DFT results

Crystal	Case	Method	Remark	Result
Si dangling bond (back-bonded to one Ge, one O and one Si) with added Br near the interface between HfO₂/SiO₂ and Si₀.₇₅Ge₀.₂₅(001) strained to the Si lattice	interface 1 (upper (001) face of Si₀.₇₅Ge₀.₂₅ under SiO₂), 0.6 Å into Si₀.₇₅Ge₀.₂₅	r2SCAN	one site in one model; the site was built around H, so may be tight; a lower structure may be missing; not checked against measurements	passivation reaction energy (negative if exothermic) exchanging atoms with Br2 molecules (Fermi level at mid-gap of Si0.75Ge0.25) -1.98 eV; passivation reaction energy (negative if exothermic) from HBr, releasing 1/2 H2 (Fermi level at mid-gap of Si0.75Ge0.25) -1.44 eV
Si dangling bond (backed by two Si and one O) with added Br near the interface of HfO2/SiO2 on Si(001)	0.6 Å beneath the top (001) surface of Si in contact with SiO₂, interface 1	HISS	one site in one model; the site was built around H, so may be tight; a lower structure may be missing; not checked against measurements	passivation reaction energy (negative if exothermic) exchanging atoms with Br2 molecules (Fermi level at mid-gap of Si) -2.00 eV; passivation reaction energy (negative if exothermic) from HBr, releasing 1/2 H2 (Fermi level at mid-gap of Si) -1.44 eV